Q: What does DFT (PBEsol) give for Nb substituting for Zr (site 2 of 3) in Zr3W3Al2C4 (P3m1) (1 in 12)?
A: The substitutional energy is 0.33 eV.

Q: What does optPBE-vdW give for an aluminum dopant on a magnesium site (Al_{Mg}) in tetragonal CaMgGa₂ (P4/mmm, no. 123) (1 in 8) (remark: doubtful: it includes the strain energy of another functional's geometry)?
A: The substitutional energy is 0.38 eV.